[r²SCAN+rVV10] hydroxylated α-cristobalite SiO2(101) (single silanols, 4.9 OH/nm²), surface O atom (bonded to Si, and to Sb of the adsorbate; 0.4 Å below the adsorbate-free surface's top heavy atom) beside the adsorbed product of the step O-SbI2* + H2O → O-SbI(OH)* + HI (earlier: SbI3 binds at O-H and loses I as HI), coverage 0.61 per nm² (remark: the product may have lower forms): bonded O–Si distance = 1.61 angstrom, distance from surface O to the bonded Sb atom of the adsorbate = 1.94 angstrom